Simulation summary

Q: What does HSE06 give for Al1 Ga3 In2 Sb6 [P31m] (remark: doubtful: it includes the strain energy of another functional's geometry)?
A: The enthalpy of mixing ΔH<sub>mix</sub> from the P3m1 end members InGaSb<sub>2</sub> and AlGaSb<sub>2</sub> is -2.388 meV per atom.